Simulation summary

tetragonal ZrNbGe2Sb2 (P4mm); r2SCAN; rigidity modulus 85.0 GPa; Young's modulus of elasticity 205 GPa; negative ratio of transverse to axial strain 0.21; density 7.88 g cm⁻³; modulus of hydrostatic compression 117 GPa; universal anisotropy index (5G_V/GR + KV/KR − 6) 0.14
trigonal CaMg2S3 (P-3m1); r2SCAN; rigidity modulus 48.8 GPa; Young's modulus of elasticity 120 GPa; negative ratio of transverse to axial strain 0.23; density 2.64 g cm⁻³; modulus of hydrostatic compression 72.7 GPa; universal anisotropy index (5G_V/GR + KV/KR − 6) 0.01